DFT results

1. monoclinic hafnium(IV) oxide [#14], Li_Hf, total magnetization (μB): 3 for q = +2, 2 for q = +1: DD-r2SCAN (remark: the same atoms are lower as another defect; the spin is unsure; the host also self-traps holes; such values missed their lab check) vertical optical ionization energy, hole to the valence band, initial charge state +2 2.09 eV